First-principles data

Task: estimate the r²SCAN result for a (100) slab of cubic perovskite lead zirconium oxide.
Answer: valence band maximum below the vacuum level 5.48 eV

Q: What does r²SCAN give for KCN (space group P41)?
A: The K0 is 26 GPa.
In the lab, KCN (cubic, Fm-3m) shows a bulk modulus of 14.3 GPa (single crystal, 298 K, derived from single-crystal elastic constants).

Q: What does r²SCAN give for FeInTh2AsO5 (space group P21/m, monoclinic)?
A: The G is 50 GPa and the elastic modulus (E) is 133 GPa.

Q: What does r²SCAN give for Ca3MoO5 (space group P-1, triclinic)?
A: The mean atomic volume is 13.1 Å^3/atom.

Q: What does r²SCAN give for ZrFe2Cu (space group R3m, rhombohedral)?
A: The E_f is -0.14 eV atom⁻¹.

Q: What does HSE give for Bi2O3 (space group P-421c)?
A: The calculated Eg is 2.68 eV.
In the lab, it shows a band gap of 2.58 eV (β, indirect).

Task: estimate the r²SCAN+DMFT at 600 K with a fixed double counting, paramagnetic result for Ti2ReIr (space group Cmcm, orthorhombic).
Answer: DMFT spectral gap in the paramagnetic state 0.0 eV, m*/m_DFT from DMFT 1.05, electronic specific heat coefficient γ per formula unit from dynamical mean-field theory 1.6 mJ/(mol K²), largest DMFT instantaneous local moment m_inst along the spin quantisation axis 1.54 Bohr magnetons and maximum persistent local moment μ_loc (one Cartesian component, paramagnetic DMFT) 0.05 Bohr magnetons

Q: What does HSE give for Ba2Hf7O16 (space group R-3, rhombohedral)?
A: The calculated Eg is 5.71 eV.

Task: estimate the r²SCAN+U result for Ba2TiF6 (space group P21, monoclinic).
Answer: ρ 4.62 g/cm³

Task: estimate the r²SCAN result for V3MoC4 (space group P63/mmc, hexagonal).
Answer: K0 323 GPa

Task: estimate the r²SCAN result for SrNbWTe5 (space group Pm, monoclinic).
Answer: ρ 6.75 g/cm³, E_compound − E_competing phases 81 meV per atom, energy of cohesion 4.12 eV atom⁻¹ and density of states at the Fermi energy 0.24 per eV per atom

Task: estimate the r²SCAN result for SrZr2O5 (space group P2/m, monoclinic) (NM calculation).
Answer: mean atomic volume 15.1 Å^3/atom